DFT results

non-crystalline InGaZnO4, O atom (of those within 4 Å) whose 1s level changes most at an O vacancy (charge 0)
functional: LAK with a full core hole on r²SCAN geometries
remark: such values missed their lab check; a learned potential made the glass; some sites may ionize in a larger cell; some sites include a lasting rearrangement of the glass
first-moment (centroid) shift ΔE of the O K-edge absorption versus the same atom in the defect-free host, mean for the 6 sites coordinated to 2 In and 1 Ga: 0.11 eV
shift of the centroid of the O K-edge absorption (relative to the same atom without the defect, mean over the 8 sites where it's bonded to 2 In, 1 Ga and 1 Zn): 0.03 eV
first-moment (centroid) shift ΔE of the O K-edge absorption versus the same atom in the defect-free host, mean for the 3 sites coordinated to 2 In and 2 Zn: -0.05 eV
first-moment (centroid) shift ΔE of the O K-edge absorption versus the same atom in the defect-free host, mean for the 3 sites coordinated to 3 In and 1 Ga: -0.13 eV
first-moment (centroid) shift ΔE of the O K-edge absorption versus the same atom in the defect-free host, mean for the 4 sites coordinated to 1 In and 2 Ga: 0.01 eV
shift of the centroid of the O K-edge absorption (relative to the same atom without the defect, mean over the 7 sites where it's bonded to 1 In, 1 Ga and 1 Zn): -0.05 eV